formula, space group, case, functional, remark, "initial-state W 4f core-level binding-energy shift relative to the perfect crystal, averaged over 3 atoms 2.5 Å from the defect center [eV]", Se 3d binding energy shift relative to defect-free bulk in the initial-state approximation (single atom 3.2 Å from the defect centre) [eV], "initial-state Se 3d core-level binding-energy shift relative to the perfect crystal, averaged over 6 atoms 3.3 Å from the defect center [eV]", "initial-state Se 3d core-level binding-energy shift relative to the perfect crystal, averaged over 3 atoms 3.8 Å from the defect center [eV]", "initial-state W 4f core-level binding-energy shift relative to the perfect crystal, averaged over 2 atoms 4.1 Å from the defect center [eV]", "initial-state Se 3d core-level binding-energy shift relative to the perfect crystal, averaged over 4 atoms 4.6 Å from the defect center [eV]"
2H-WSe2, P63/mmc, "Cl on Se's site, 2H polytype, at the measured lattice, charge +1", DFT-r2SCAN, "such values missed their lab check, which had only other elements", 0.66, 0.46, 0.39, 0.17, 0.38, 0.44